Within TASK, KRhO2 in R3m is found to have a harmonic mean of the directional hole effective masses of 5.833 m₀.
Within BEEF-vdW, AuN2Te in P-1 is found to have a harmonic mean of the directional hole effective masses of 2.246 m₀.
Within DFT-r2SCAN, monoclinic LuHTeSe in #6 is found to have a harmonic mean of the directional hole effective masses of 0.344 m₀.
cubic lutetium disilicate (Lu2Si2O7) in #227 was studied in r2SCAN+rVV10, where its harmonic mean of the directional hole effective masses equals 1.338 m₀.
Within DFT-PBEsol, hexagonal CsLaTe2 in #194 is found to have a harmonic mean of the directional hole effective masses of 0.630 m₀, an arithmetic mean of the Voigt and Reuss shear moduli of 14.07 GPa, a Hill Young's modulus EH of 35.88 GPa, a C11 of 42.11 GPa and a C12 of 18.24 GPa.
Within r2SCAN+D3(BJ)-ATM, monoclinic TlSeO3F in #11 is found to have a harmonic mean of the directional hole effective masses of 1.559 m₀ and a highest zone-center phonon frequency of the computed cell of 828.2 cm⁻¹.
Within DFT (LDA), NaSnCl3 in Cmc21 is found to have a harmonic mean of the directional hole effective masses of 1.285 m₀.
Within GAM, In2Al5P4As3 in R3m is found to have a harmonic mean of the directional hole effective masses of 0.282 m₀.
orthorhombic Al3B2As5 in #44 was studied in DFT-r2SCAN, where its harmonic mean of the directional hole effective masses equals 0.228 m₀.
hexagonal CsNaSe in #187 was studied in vdW-DF3-opt1, where its harmonic mean of the directional hole effective masses equals 0.639 m₀, its arithmetic mean of the Voigt and Reuss shear moduli equals 9.87 GPa, its Hill Young's modulus EH equals 25.25 GPa, its C11 equals 40.79 GPa and its C12 equals 20.29 GPa.
Within DFT-PBEsol, MgZn4Se3Te2 in Cm is found to have a harmonic mean of the directional hole effective masses of 0.244 m₀.
Within WC, Rb3LuCl6 in R-3 (remark: doubtful) is found to have a harmonic mean of the directional hole effective masses of 4.648 m₀.
Within DFT (LDA), Mg2ZrO4 in C2/m is found to have a harmonic mean of the directional hole effective masses of 0.923 m₀.
Within GLLB-SC, rhombohedral MgZnO2 in #160 (+1% biaxial strain in the (0001) plane) (remark: doubtful) is found to have a harmonic mean of the directional hole effective masses of 0.914 m₀.
hexagonal FrYS2 in #194 was studied in LAK, where its harmonic mean of the directional hole effective masses equals 0.752 m₀.
Within DFT-r2SCAN, VCr3Se5S in P1 (remark: doubtful: the gap is so narrow that the bands may be inverted) is found to have a harmonic mean of the directional hole effective masses of 0.199 m₀.